Simulation summary

Task: estimate the r2SCAN+rVV10 result for Si2Cl6 on the Si(100)-(2×1):F surface, one F on every dimer atom (coverage 0.85 per nm², intact).
Answer: minimum non-bonding separation of adsorbate Si from surface F 3.03 Å, largest change in Si–Si bond distance upon adsorption 0.032 Å and largest-magnitude change in Si-Cl bond length on adsorption (signed) 0.012 Å

Task: estimate the r2SCAN+rVV10 result for trisilylamine adsorbed on β-Si3N4(0001) with 6.0 F and 6.0 NH per nm² (coverage 0.67 per nm², intact).
Answer: minimum non-bonding separation of adsorbate Si from surface F 3.07 Å and largest-magnitude change in Si-N bond length on adsorption (signed) 0.015 Å